DFT results

According to r2SCANh, Sr₅Nb₄O₁₅ (space group P3̄c1) has a magnetization M of 0.00 μB/atom.